{"compound": "ZnBe4S5", "space_group": "#82", "method": "DFT-HSE06", "magnetization M [μB/atom]": 0.00}
{"compound": "Li3Hg", "space_group": "Fm-3m", "method": "DFT-r2SCAN", "magnetization M [μB/atom]": 0.00}
{"compound": "ZrNb2", "space_group": "#227", "method": "DFT-r2SCAN", "remark": "the magnetic order is undecided", "magnetization M [μB/atom]": 0.14}
{"compound": "D023 MgAg3", "space_group": "I4/mmm", "method": "DFT-r2SCAN", "magnetization M [μB/atom]": 0.00}
{"compound": "CaZn2AsP", "space_group": "#62", "method": "DFT-r2SCAN", "magnetization M [μB/atom]": 0.00}
{"compound": "ordered Sc0.75Ga0.25N", "space_group": "#221", "method": "r²SCAN+rVV10", "magnetization M [μB/atom]": 0.00}
{"compound": "SnF4", "space_group": "R3m", "method": "DFT-r2SCAN", "magnetization M [μB/atom]": 0.00}
{"compound": "Ca3Co(CN)3", "space_group": "#176", "method": "DFT-r2SCAN", "magnetization M [μB/atom]": 0.00}
{"compound": "Na7Ag", "space_group": "#225", "method": "DFT-r2SCAN", "magnetization M [μB/atom]": 0.00}
{"compound": "TaIn5S2", "space_group": "#187", "method": "DFT-r2SCAN", "magnetization M [μB/atom]": 0.00}
{"compound": "half-Heusler ZrPdSn", "method": "r²SCAN+rVV10", "magnetization M [μB/atom]": 0.00}
{"compound": "Zr3Pd", "space_group": "#123", "method": "DFT-PBE", "magnetization M [μB/atom]": 0.00}
{"compound": "ZnIn2S4", "space_group": "P63mc", "method": "r²SCAN+rVV10", "magnetization M [μB/atom]": 0.00}
{"compound": "Li2BaSnSe4", "space_group": "#121", "method": "r²SCAN+rVV10", "magnetization M [μB/atom]": 0.00}
{"compound": "CaTc2Ge2", "space_group": "#139", "method": "DFT-PBE", "magnetization M [μB/atom]": 0.00}
{"compound": "YFe2H", "space_group": "#12", "method": "DFT-r2SCAN", "magnetization M [μB/atom]": 0.97}